{"formula": "ScVNi2Sn2", "sg": "Pmn21", "xc": "HSE06", "calculated least direct gap [eV]": 0.70, "calculated band gap with spin-orbit coupling [eV]": 0.55, "calculated least direct gap with spin-orbit coupling [eV]": 0.70}